First-principles data

Task: estimate the r2SCAN meta-GGA result for SrCaPt6In4 (space group P6/mmm) (remark: doubtful).
Answer: DOS within ~0.4 eV of E_F 0.257 states/eV per atom

Task: estimate the r2SCAN meta-GGA result for La4PdPt3Si4 (space group C2) (under biaxial strain of -1% in the (001) plane).
Answer: DOS within ~0.4 eV of E_F 0.609 states/eV per atom, strain energy per atom 2.580 meV atom⁻¹ and average in-plane stress (tensile positive) -1.759 GPa

Q: What does DFT (PBEsol) give for Co3Ni5Sn4 (space group P3m1)?
A: The DOS within ~0.4 eV of E_F is 0.912 states/eV per atom, the spin polarisation near the Fermi level is -14.93 % and the maximum local spin moment is 0.611 μ_B.

Q: What does DFT (PBEsol) give for Sr3Li2Fe2O5Se2 (space group I4/mmm)?
A: The DOS within ~0.4 eV of E_F is 0.273 states/eV per atom, the spin polarisation near the Fermi level is -24.22 % and the maximum local spin moment is 2.983 μ_B.

Task: estimate the r2SCAN meta-GGA result for Ti2VIr2CoAl2 (space group I-4).
Answer: DOS within ~0.4 eV of E_F 0.325 states/eV per atom, spin polarisation near the Fermi level 5.20 %, maximum local spin moment 2.135 μ_B and relative energy vs. the P-4m2 ordering with 100% heteroatomic pairs 104.8 meV atom⁻¹

Task: estimate the r2SCAN meta-GGA result for BaMgAu2Zn (space group F222) (F222-ordered).
Answer: DOS within ~0.4 eV of E_F 0.447 states/eV per atom and ΔE relative to the I-4m2 configuration 2.206 meV atom⁻¹

Q: What does HSE06 hybrid DFT give for TiIrGe (space group Pnma)?
A: The DOS within ~0.4 eV of E_F is 0.510 states/eV per atom.

Task: estimate the r2SCAN meta-GGA result for Zr6Sn3N2 (space group C2/m).
Answer: DOS within ~0.4 eV of E_F 0.576 states/eV per atom

Q: What does HSE06 hybrid DFT give for Nb4Mo2Si3Ge (space group Amm2)?
A: The DOS within ~0.4 eV of E_F is 0.479 states/eV per atom.

Task: estimate the DFT-LDA result for Ti4Ru2NiAl9 (space group P4mm) (uniaxially strained by +3% along [001], zero transverse strain).
Answer: DOS within ~0.4 eV of E_F 0.726 states/eV per atom

Q: What does optB88-vdW give for Ba2Ru3O8 (space group C2/m) (under biaxial strain of -3.6% in the (001) plane)?
A: The DOS within ~0.4 eV of E_F is 0.653 states/eV per atom.

Task: estimate the r2SCAN+SOC result for MgHg2Hf3Ti3Ag3 (space group Cmm2) (ε_[010] = -0.5%, uniaxial).
Answer: DOS within ~0.4 eV of E_F 0.568 states/eV per atom

Task: estimate the mBEEF result for Zn7S5Se2 (space group C2/m).
Answer: DOS within ~0.4 eV of E_F 0.095 states/eV per atom

Task: estimate the HISS result for Y4BSeS2 (space group Cmmm).
Answer: DOS within ~0.4 eV of E_F 0.219 states/eV per atom

Q: What does OFR2 give for V3MnSe8 (space group R-3m) (remark: not the ground state)?
A: The DOS within ~0.4 eV of E_F is 0.484 states/eV per atom, the spin polarisation near the Fermi level is 68.89 % and the maximum local spin moment is 3.133 μ_B.

Task: estimate the TM result for Nb2RuIrO8 (space group Imm2).
Answer: DOS within ~0.4 eV of E_F 0.227 states/eV per atom, spin polarisation near the Fermi level -28.84 % and maximum local spin moment 0.651 μ_B

Q: What does r2SCAN meta-GGA give for Hf3TiC2S2 (space group P-3m1) (under biaxial strain of +1.2% in the (0001) plane) (remark: doubtful: the average over energy may be far from the value at the Fermi level itself, and can even change the other way)?
A: The DOS within ~0.4 eV of E_F is 0.227 states/eV per atom.

Q: What does mBEEF give for orthorhombic Ni2Si (under biaxial strain of -0.75% in the (100) plane)?
A: The DOS within ~0.4 eV of E_F is 0.379 states/eV per atom.

Q: What does GFN1-xTB (tight binding) give for SnMo3SSe7 (space group Pm) (remark: doubtful: it relaxed to a cell whose proportions differ from the given one's by over 8%)?
A: The DOS within ~0.4 eV of E_F is 0.339 states/eV per atom.

Q: What does N12 give for Ni9GaGe2 (space group P4/mmm)?
A: The DOS within ~0.4 eV of E_F is 0.951 states/eV per atom, the spin polarisation near the Fermi level is -3.64 % and the maximum local spin moment is 0.053 μ_B.

Q: What does r2SCAN meta-GGA give for Sc3Co2Ga (space group P4/mmm) (ferromagnetic configuration)?
A: The DOS within ~0.4 eV of E_F is 0.393 states/eV per atom, the spin polarisation near the Fermi level is 26.62 % and the maximum local spin moment is 1.253 μ_B.

Task: estimate the DFT-LDA result for SnSe2 (space group Pbca).
Answer: DOS within ~0.4 eV of E_F 0.328 states/eV per atom

Task: estimate the SCAN result for Pd10AlGaAs2 (space group I4/mmm).
Answer: DOS within ~0.4 eV of E_F 0.182 states/eV per atom

Task: estimate the SOGGA11 result for NbSn2 (space group Fddd) (under biaxial strain of +0.8% in the (001) plane).
Answer: DOS within ~0.4 eV of E_F 0.538 states/eV per atom